DFT (PBEsol) gives the band of the bend of CH bonded to two C (mixed with the bend of CH bonded to two C and Cu; the 6th highest in wavenumber of 8 such; one mode per cell) at the reacting site after the step aniline → NHPh* + H* (aniline dissociates at a bond to H) on clean Cu(111) surface (0.9 nm² surface cell) (remark: such values missed their lab check in r2SCAN+rVV10; the product may have lower forms) an ω_harm of 837 cm-1.
r²SCAN+rVV10 gives the band of the O-H stretch of hydrogen-bonded OH bonded to Si (the higher in wavenumber of 2 such; one mode per cell) at the reacting site after the step O-H* + SiMe2(NMe2)2 → O-SiMe(NMe2)2* + CH4 on α-cristobalite SiO2(101) surface with 4.9 single silanol groups per nm² (1.6 nm² surface cell) (remark: such values missed their lab check in r2SCAN+rVV10; the product may have lower forms) an ω_harm of 3590 cm-1 and a harmonic band position after H → D exchange of 2616 cm-1.
DFT (PBEsol) gives the band of the Al-N stretch of NH2 bonded to Al (mixed with the motion of the slab's own bonds; one mode per cell) at the reacting site after the step N-H* + Hf(NEtMe)4 → N-Hf(NEtMe)3* + HNEtMe on NH2/H-terminated AlN(10-10) (one NH2 on each surface Al, one H on each surface N) (0.9 nm² surface cell) (remark: the product may have lower forms) an ω_harm of 700 cm-1.
r2SCAN meta-GGA predicts that B on Si's site next to P on Si's site in β-Si3N4 (space group P63/m) (charge 0, C1 symmetry, local vibrational mode: the 2nd highest of 6, mostly of atoms other than the defect's P and B, in a phonon gap) (remark: its lab check passed, but had no case like this) has a harmonic vibrational wavenumber of 817 cm-1 and a harmonic vibrational frequency with one ¹⁴N atom 1.69 Å from the defect's P replaced by ¹⁵N of 800 cm-1.